Q: What does PBEsol give for ZnPd (Pmmn)?
A: The polycrystalline transverse sound velocity is 1.851 km/s and the ΘD (elastic) is 258.3 K.

Q: What does r²SCAN give for Nb₂Cu₂O₇ (C2/m)?
A: The directionally averaged hole effective mass (harmonic mean) is 2.055 m_0 and the largest local magnetic moment (spin contribution) is 0.682 Bohr magnetons.

Q: What does r²SCAN give for Sc₅Ge₃ (P6₃/mcm) ((0001) biaxial strain, ε = +3%) (remark: doubtful: the average over energy may be far from the value at the Fermi level itself, and can even change the other way)?
A: The D(E) averaged from about 0.4 eV below to about 0.4 eV above EF is 0.650 states/eV per atom.

Task: estimate the r²SCAN result for In3IrO (R-3c).
Answer: volumetric mass density 10.36 g cm⁻³, average distance from each atom to its closest neighbor 2.439 Å, lattice parameter a 6.848 Å, unit-cell edge length c 13.09 Å and average In-site bond length (2 nearest neighbors) 2.386 Å